Computed values

Compound	Symmetry	System	Functional	Remark	Result
Ir8Fe(100)	I4/mmm	t_film = 8.1 Å	r²SCAN	doubtful	mean density of states in a window of roughly ±0.2 eV centred on EF 1.090 states/eV per atom; spin polarization ratio near the Fermi energy -3.21 %; max. atomic spin moment ms 3.151 Bohr magnetons
PtPd3	P-6m2	(11-20) surface, 8.2 Å film	TASK	doubtful	mean density of states in a window of roughly ±0.2 eV centred on EF 1.971 states/eV per atom